When a Ge dangling bond with O_3 back-bonding and an added F, near the GeO2-on-Ge(001) interface (3.6 Å into the amorphous GeO2 from interface 2) is calculated with r²SCAN (remark: one site in one model; a nearby site is lower; a lower state of another sort isn't counted; the site was built around H, so may be tight; a lower structure may be missing; not checked against measurements), the ΔE_rxn for passivation (ref. molecular F2, EF at Ge midgap, neg. = exothermic) is -4.37 eV and the reaction energy for passivation by HF with release of 1/2 H2 (EF at Ge mid-gap, negative = exothermic) is -1.56 eV.